Compound & Space group & Case & Method & Remark & Result \\
\hline
chlorine substituting for oxygen in amorphous InGaZnO$_{4}$ with a low density of 5.53 g/cm³ & - & O site, d(O–In) = 2.14, 2.18, 2.25, 2.26 Å in the pristine structure & DD-PBE0 & a learned potential made the glass; not checked against measurements; one site in one model; one of its charges may have a lower form; the ion has left its site, so it's more like an interstitial near a neutral vacancy & trap depth E$_{c}$ − E$_{t}$ (+1/−1) -0.16 eV \\
O-site N in amorphous Ga-Zn mixed oxide ([Ga]:[Zn] = 5:1) & - & 4-site average, replaced O surrounded by 2 Ga and 1 Zn & HSE & a learned potential made the glass; not checked against measurements, and a related check on crystals missed; a single hole may be bound too weakly & donor ionization energy (+1/0) 1.63 eV; trap depth E$_{c}$ − E$_{t}$ (0/−1) 1.54 eV; trap level E$_{t}$ − E$_{v}$ (+1/0) 1.84 eV; acceptor ionization energy (0/−1) 1.93 eV \\
substitutional N at the O site in a-InGaZnO with In:Ga:Zn = 3:1:2 & - & originally fourfold-coordinated O site, 1.93 Å to Zn, 2.17 Å to In, 2.22 Å to Zn, 2.26 Å to In & r²SCAN & a learned potential made the glass; not checked against measurements, and a related check on crystals missed; a single hole may be bound too weakly; one site in one model; includes a lasting rearrangement of the glass & donor ionization energy (+1/0) 0.38 eV; trap level E$_{t}$ − E$_{v}$ (+1/0) 0.54 eV \\
hydrogen interstitial defect in a-In-Sc-O, In/Sc = 5/1 & - & averaged across sites & HSE06 (relaxed in HSE06) & a learned potential made the glass; not checked against measurements; the RPA puts such levels lower in energy; some of its traps are shallow in r2SCAN, and may ionise in a larger cell & trap depth E$_{c}$ − E$_{t}$ (+1/−1) -0.74 eV; E$_{C}$ − ε(+1/-1) after any downhill hop in each charge state -0.76 eV \\
oxygen interstitial defect in a-Ga-Zn-O, Ga/Zn = 1/2 & - & where the defect of charge 0 is a peroxide species, first O coordinated to Ga at 1.86 Å and Zn at 2.09 Å, second to Zn at 1.91 and 2.12 Å & DD-PBE0 & a learned potential made the glass; not checked against measurements, and a related check on crystals missed; a single hole may be bound too weakly; one site in one model; includes a lasting rearrangement of the glass; a lower form of another sort isn't counted & trap depth E$_{c}$ − E$_{t}$ (0/−1) 1.52 eV; trap depth E$_{c}$ − E$_{t}$ (−1/−2) 2.21 eV; acceptor ionization energy (0/−1) 2.47 eV; trap level E$_{t}$ − E$_{v}$ (−1/−2) 1.77 eV \\
an O vacancy in amorphous In-Mg oxide (In:Mg = 5:1) & - & mean over sites & HISS & a learned potential made the glass; not checked against measurements; leaves out sites that trap nothing, so probably too deep for the whole film; some of its traps are shallow in r2SCAN, and may ionise in a larger cell & trap depth E$_{c}$ − E$_{t}$ (+2/0) -0.32 eV; E$_{C}$ − ε(+2/0) after any downhill hop in each charge state -0.49 eV; E$_{CBM}$ − E(+2/0) with both charge states at the same site -0.04 eV \\
a-In-Si-Zn-O (In:Si:Zn = 3:1:2) containing an H_i defect & - & sample #4, 145 atoms & r²SCAN & a learned potential made the glass; not checked against measurements; the RPA puts such levels lower in energy & E$_{c}$ − E(+1/-1) between the ground-state sites of the two charge states (q = -1: hydride only) -0.83 eV; defect level +1/-1 below E$_{C}$ (positive = below the CBM), with each charge state at its minimum-energy site -0.69 eV \\
a-In-Ga-Zn-O (In:Ga:Zn = 4:1:1) containing an O_i defect & - & site whose q = 0 relaxed structure is a peroxide, In–O distances 2.15 and 2.37 Å to one O and 2.15, 2.28 and 2.38 Å to its partner & HSE06 (relaxed in HSE06) & a learned potential made the glass; not checked against measurements, and a related check on crystals missed; one site in one model; includes a lasting rearrangement of the glass & trap depth E$_{c}$ − E$_{t}$ (0/−1) 0.58 eV; trap depth E$_{c}$ − E$_{t}$ (−1/−2) 1.10 eV; trap level E$_{t}$ − E$_{v}$ (0/−2) 1.42 eV; acceptor ionization energy (0/−1) 1.68 eV; trap level E$_{t}$ − E$_{v}$ (−1/−2) 1.16 eV \\
Cl on O's site in amorphous In-Ga-Zn oxide (In:Ga:Zn = 3:1:1) & - & mean over sites & DD-PBE0 & a learned potential made the glass; not checked against measurements; some sites trap no further electrons; some of its traps are shallow in r2SCAN, and may ionise in a larger cell & trap depth E$_{c}$ − E$_{t}$ (+1/−1) -0.80 eV \\
tetragonal BTO & P4mm, tetragonal & Co at the Ti position ($\mathrm{Co_{Ti}}$) & HSE & the perfect host is probably unstable at 0 K; less sure for a partly filled d or f shell; a charge may not be stable; the host's gap is unsure; this method missed its lab check & trap depth E$_{c}$ − E$_{t}$ (−2/−3) 0.06 eV \\
quartz-type germania & - & B interstitial defect ($\mathrm{B_{i}}$) & DD-RSH-CAM & a lower state may be missing; not converged with the cell's size; the host's gap may be too wide; this method missed its lab check & trap depth E$_{c}$ − E$_{t}$ (+1/−1) 1.43 eV \\
a-In-Ga-Zn-O (In:Ga:Zn = 1:3:2) containing an O_i defect & - & where the defect of charge 0 is a peroxide species, first O coordinated to Ga at 1.88 Å and Zn at 2.05 Å, second to Zn at 2.13 Å and In at 2.21 Å & HSE & a learned potential made the glass; not checked against measurements, and a related check on crystals missed; a single hole may be bound too weakly; one site in one model; includes a lasting rearrangement of the glass & trap depth E$_{c}$ − E$_{t}$ (0/−1) 0.64 eV; trap depth E$_{c}$ − E$_{t}$ (−1/−2) 1.53 eV; acceptor ionization energy (0/−1) 2.18 eV; trap level E$_{t}$ − E$_{v}$ (−1/−2) 1.28 eV \\
O-site N in amorphous Ga-Zn mixed oxide ([Ga]:[Zn] = 2:1) & - & averaged across sites & r²SCAN & a learned potential made the glass; not checked against measurements, and a related check on crystals missed; the RPA puts such levels lower in energy & trap depth E$_{c}$ − E$_{t}$ (+1/−1) 1.19 eV \\
a-In-Sn-Zn-O (In:Sn:Zn = 1:1:1) containing an H_i defect & - & averaged across sites & DD-PBE0 & a learned potential made the glass; not checked against measurements & (+1/-1) CTL below the CBM (hydridic H only at charge -1) -0.91 eV \\
hydrogen interstitial defect in a-In-Hf-O, In/Hf = 5/1 & - & sample #3, 155 atoms & r²SCAN & a learned potential made the glass; not checked against measurements; the RPA puts such levels lower in energy & E$_{c}$ − E(+1/-1) between the ground-state sites of the two charge states (q = -1: hydride only) -1.00 eV; defect level +1/-1 below E$_{C}$ (positive = below the CBM), with each charge state at its minimum-energy site -0.90 eV \\
molecular O$_{2}$ at an interstitial site in a-Ga-Zn-O (Ga:Zn atomic ratio 1:1) & - & located by a void, where at net charge 0 it sits as triplet molecular O$_{2}$, one end forming a 2.33 Å Zn–O bond and the other O free of metal bonds & HISS & a learned potential made the glass; not checked against measurements, and a related check on crystals missed; one site in one model; includes a lasting rearrangement of the glass & trap depth E$_{c}$ − E$_{t}$ (0/−2) 1.63 eV; trap depth E$_{c}$ − E$_{t}$ (−1/−2) 1.27 eV \\
a-In-Ga-Zn-O (In:Ga:Zn = 1:2:1) containing an O_i defect & - & at a site where it rests at charge 0 as a peroxide ion, with O bonded to Ga at 1.91 Å, Zn at 1.94 Å, and O bonded to Ga at 1.87 Å & HSE06 (relaxed in HSE06) & a learned potential made the glass; not checked against measurements, and a related check on crystals missed; one site in one model; includes a lasting rearrangement of the glass & trap depth E$_{c}$ − E$_{t}$ (−1/−2) 1.45 eV; trap level E$_{t}$ − E$_{v}$ (0/−2) 1.59 eV; trap level E$_{t}$ − E$_{v}$ (−1/−2) 1.37 eV \\
H-occupied O vacancy in amorphous Sn-Zn oxide with Sn:Zn = 1:2 & - & averaged across sites & HISS & a learned potential made the glass; not checked against measurements; some of its traps are shallow in r2SCAN, and may ionise in a larger cell & trap depth E$_{c}$ − E$_{t}$ (+1/−1) -0.21 eV; E$_{C}$ − ε(+1/-1) after any downhill hop in each charge state -0.29 eV \\
a-In-Ga-Zn-O (In:Ga:Zn = 2:1:2) containing an O_i defect & - & where the defect of charge 0 is a peroxide species, first O coordinated to Ga at 1.88 Å and In at 2.24 Å, second to In at 2.19 and 2.24 Å & HSE & a learned potential made the glass; not checked against measurements, and a related check on crystals missed; a single hole may be bound too weakly; one site in one model; includes a lasting rearrangement of the glass; a lower form of another sort isn't counted & trap depth E$_{c}$ − E$_{t}$ (0/−1) 0.32 eV; trap depth E$_{c}$ − E$_{t}$ (−1/−2) 1.31 eV; acceptor ionization energy (0/−1) 1.94 eV; trap level E$_{t}$ − E$_{v}$ (−1/−2) 0.96 eV \\
hydrogen interstitial defect in a-Sn-Zn-O, Sn/Zn = 1/1 & - & averaged across sites & r²SCAN & a learned potential made the glass; not checked against measurements; the RPA puts such levels lower in energy & (+1/-1) CTL below the CBM (hydridic H only at charge -1) -1.23 eV \\
trigonal LN & - & Y at the Li position ($\mathrm{Y_{Li}}$) & DD-RSH-CAM & - & trap depth E$_{c}$ − E$_{t}$ (+2/+1) 1.04 eV \\
interstitial O in amorphous In2O3 & - & at a site where it rests at charge 0 as a peroxide ion, with O bonded to In at 2.21 Å, In at 2.42 Å, and O bonded to In at 2.25 Å, In at 2.32 Å, In at 2.56 Å & HSE & a learned potential made the glass; not checked against measurements, and a related check on crystals missed; a single hole may be bound too weakly; one site in one model & trap depth E$_{c}$ − E$_{t}$ (0/−1) 0.66 eV; trap depth E$_{c}$ − E$_{t}$ (−1/−2) 1.01 eV; acceptor ionization energy (0/−1) 1.22 eV; trap level E$_{t}$ − E$_{v}$ (−1/−2) 0.87 eV \\
hydrogen interstitial in a-Ga$_{2}$O$_{3}$ & - & averaged across sites & HISS & a learned potential made the glass; not checked against measurements & (+1/-1) CTL below the CBM (hydridic H only at charge -1) 0.22 eV \\
a-In-Sn-Zn-O (In:Sn:Zn = 4:1:1) containing an H_i defect & - & sample #5, 150 atoms & r²SCAN & a learned potential made the glass; not checked against measurements; the RPA puts such levels lower in energy & E$_{c}$ − E(+1/-1) between the ground-state sites of the two charge states (q = -1: hydride only) -1.45 eV \\